Simulation summary

1. LiSe<sub>6</sub>Tl<sub>3</sub>U<sub>2</sub> in C2/m, no. 12: r2SCAN+rVV10 magnetic moment on the uranium atom 2.02 μB
2. HgUO2(TeO3)2 in C2/m: hybrid DFT (HSE06) calculated smallest direct gap 3.91 eV, calculated band gap with SOC 3.72 eV, calculated spin-orbit-corrected direct band-gap energy 3.74 eV
3. Sb<sub>5</sub>Si<sub>3</sub>Zr<sub>4</sub> in P-4m2, no. 115: DFT (r2SCAN) cell volume per atom 21.3 A^3/atom
4. FeHf<sub>2</sub>Pd in P4/mmm, no. 123: DFT (r2SCAN) width of the hyperbolic region 0.00 eV, mean interband ε″ (800–2500 nm) 36
5. V2IrC in P63/mmc: DFT (r2SCAN) width of the hyperbolic region 0.00 eV, mean interband ε″ (800–2500 nm) 48
6. NBrCl in P-1: r2SCAN+rVV10 E<sub>f</sub> -0.09 eV/atom
7. Sb<sub>8</sub>Se<sub>24</sub>Sn<sub>5</sub>Tl<sub>4</sub> in C2/m, no. 12: r2SCAN+rVV10 optical reflectivity R at 450 nm 47 %, optical reflectivity R at 550 nm 43 %, optical reflectivity R at 633 nm 41 %, optical reflectivity R at 650 nm 41 %
8. HKNO<sub>2</sub>P in R-3, no. 148: DFT (r2SCAN) principal component of the electric field gradient at the nitrogen site -7.30 ×10²¹ V/m², EFG asymmetry parameter η at the N site 0.04, absolute value of eQV_zz/h at the nitrogen nucleus 3.61 MHz, highest pure quadrupole resonance frequency of nitrogen 2.74 MHz, principal component of the electric field gradient at the hydrogen site 3.02 ×10²¹ V/m², EFG asymmetry parameter η at the H site 0.15